{"compound": "IrSbTe", "space_group": "Pca21", "system": "(100) surface, 12.8 Å film", "method": "MACE-MPA-0 (machine-learned potential)", "surface energy γ [J m⁻²]": 0.83}
{"compound": "Ru3Cu", "space_group": "P-6m2", "system": "(11-20) surface, 8.1 Å film", "method": "DFT (PBEsol)", "remark": "doubtful: it includes the strain energy of another functional's geometry", "surface energy γ [J m⁻²]": 3.18}
{"compound": "TlNaF2", "space_group": "R-3m", "system": "(11-20) surface, 5.2 Å film", "method": "DFT (PBEsol)", "surface energy γ [J m⁻²]": 0.38}
{"compound": "CoFe2", "space_group": "Cmmm", "system": "(010) surface, 5.9 Å film", "method": "PET-OMat-S (machine-learned potential)", "surface energy γ [J m⁻²]": 2.39}
{"compound": "ilmenite cadmium metastannate(11-20) surface", "space_group": "R-3", "system": "film 8.2 angstroms in thickness", "method": "AM05", "remark": "doubtful: it includes the strain energy of another functional's geometry", "surface energy γ [J m⁻²]": 1.11}
{"compound": "hydrophilite (calcium chloride)", "system": "(001)-oriented surface, film 8.2 angstroms in thickness", "method": "DFT (PBEsol)", "surface energy γ [J m⁻²]": 0.39}
{"compound": "tetragonal WMoGe2Si2(110) surface", "space_group": "P4mm", "system": "film 4.6 angstroms in thickness", "method": "DFT (r2SCAN)", "remark": "doubtful: it includes the strain energy of another functional's geometry", "surface energy γ [J m⁻²]": 1.98}
{"compound": "wurtzite ZnO", "space_group": "P63mc", "system": "(10-10) surface, 8.4 Å film", "method": "DFT (PBEsol)", "surface energy γ [J m⁻²]": 0.99}
{"compound": "ThCr2Si2-type BaRu2As2", "space_group": "I4/mmm", "system": "(101) surface, 7.9 Å film", "method": "DFT (r2SCAN)", "remark": "doubtful: it includes the strain energy of another functional's geometry", "surface energy γ [J m⁻²]": 1.31}
{"compound": "hexagonal HfWN2(11-20) surface", "space_group": "P-6m2", "system": "film 8.8 angstroms in thickness", "method": "DFT (PBE)", "surface energy γ [J m⁻²]": 2.30}
{"compound": "fluorite-type cobalt disilicide(111) surface", "system": "film 6.1 angstroms in thickness", "method": "DFT (PBEsol)", "surface energy γ [J m⁻²]": 1.65}
{"compound": "trigonal MgCdSSe(11-20) surface", "space_group": "P3m1", "system": "film 8.3 angstroms in thickness", "method": "BLYP", "remark": "doubtful: it includes the strain energy of another functional's geometry", "surface energy γ [J m⁻²]": 0.32}
{"compound": "PbZrS3", "space_group": "Pnma", "system": "(010) surface, 5.6 Å film", "method": "DFT (PBEsol)", "remark": "doubtful: it includes the strain energy of another functional's geometry", "surface energy γ [J m⁻²]": 0.77}
{"compound": "tetragonal TiWO4(001) surface", "space_group": "P-42_1m", "system": "film 11.6 angstroms in thickness", "method": "DFT (PBE)", "surface energy γ [J m⁻²]": 1.31}
{"compound": "hexagonal Re3N(11-20) surface", "space_group": "P-6m2", "system": "film 7.0 angstroms in thickness", "method": "DFT (PBEsol)", "surface energy γ [J m⁻²]": 4.09}
{"compound": "orthorhombic TiNiGe(010) surface", "space_group": "Pnma", "system": "film 7.5 angstroms in thickness", "method": "DFT-LDA", "remark": "doubtful: it includes the strain energy of another functional's geometry", "surface energy γ [J m⁻²]": 2.60}